First-principles data

HF/a-SiO<sub>2</sub> (dried surface, strained exposed Si, 1.4 free OH nm⁻²), intact molecule, surface coverage 0.69 nm^-2 / r²SCAN+rVV10 (remark: one small patch, and a learned potential made the glass; the surface is metastable, as it has a lower form) / shortest F-H···O hydrogen bond length, from adsorbate H to acceptor O: 1.62 Å / largest adsorption-induced change in F-H bond length: 0.038 Å